crystal; symmetry; case; functional; remark; lowest diagonal component of the elastic dipole tensor in its principal axes, for charge state +1 and a Fermi level at the valence band edge (positive if it swells the crystal) [eV]; intermediate principal double-force moment of the defect (elastic dipole, positive = expansive), charge +1, Fermi level at the top of the valence band [eV]; largest principal value of the elastic dipole tensor in charge state +1 with the Fermi level at the VBM (positive for lattice expansion) [eV]
4H-SiC; P63mc; Sb on Si's site next to a vacancy of Si, in the lowest form on its migration path; HSE06 hybrid DFT; "a rival form or path lies close; the supercell may bias an open shell's anisotropy; not checked against measurements"; -18.5; -1.2; 11.8